[HSE06] interstitial O near the interface of SiO2 on the polar faces of 4H-SiC, 3.9 Å into the amorphous SiO2 from interface 2, the C face, (000-1), of 4H-SiC against SiO2, bonded to 2 Si at charge 0, bonded to 2 Si at charge -2 (remark: one site in one model; includes a wider rearrangement of the stack; its rebonding leaves an atom further out short of a bond; the defect moves or rebonds away from this site; not converged with the cell's size; its depth differs with its charge; this method missed its lab check): ε(-1/-2) − E_VBM, 4H-SiC = 0.47 eV, EC − E(-1/-2) for 4H-SiC = 2.67 eV, thermodynamic transition level ε(-1/-2) relative to the valence band maximum of amorphous SiO₂ = 2.61 eV, trap level (-1/-2) below EC of a-SiO₂ = 4.86 eV